Simulation summary

compound; symmetry; system; functional; result
SrMgF4; Cmcm; electron transport; r2SCAN + spin-orbit coupling; "thermoelectric power (TEP) at 900 K with doping of 1e+18 per cubic centimetre -567 μV K⁻¹; thermoelectric power (TEP) at 900 K with doping of 1e+19 per cubic centimetre -370 μV K⁻¹; thermoelectric power (TEP) at 900 K with doping of 1e+20 per cubic centimetre -183 μV K⁻¹"
In2P2O7; P21/c; electron transport; HSE06 + spin-orbit coupling; "thermoelectric power (TEP) at 900 K with doping of 1e+18 per cubic centimetre -697 μV K⁻¹; thermoelectric power (TEP) at 900 K with doping of 1e+19 per cubic centimetre -499 μV K⁻¹; thermoelectric power (TEP) at 900 K with doping of 1e+20 per cubic centimetre -302 μV K⁻¹; thermoelectric power (TEP) at 900 K with doping of 1e+21 per cubic centimetre -115 μV K⁻¹"